Calculated properties

Crystal & System & Theory & Remark & Δz of the departing fragment at 14.8 fs [Å] & Δz of the departing fragment at 31.3 fs [Å] & Δz of the departing fragment at 50.8 fs [Å] & Δz of the departing fragment at 74.8 fs [Å] & Δz of the departing fragment at 106.3 fs [Å] & Δz of the departing fragment at 152.8 fs [Å] \\
\hline
hydroxylated monoclinic HfO2(001), with 7.6 bridging OH per nm², then modified (OH replaced by Cl: 5.7 per nm²) & recoil ejection of HfCl from the surface, E$_{kick}$ = 13.77 eV away from the surface along its normal, on HfCl as a whole incl. bridging ligands, single run, 4 Hf-O, 1 Hf-Cl and 1 Cl-Hf anchoring bonds, Hf 2.52 Å below the topmost atom, 1.06 nm² cell, 0 K, fragment tracked as kicked atoms with attached ligands, dissociated ones removed & r2SCAN molecular dynamics & may be off, as the trajectory didn't conserve energy well & 0.51 & 1.01 & 1.52 & 2.02 & 2.52 & 3.01 \\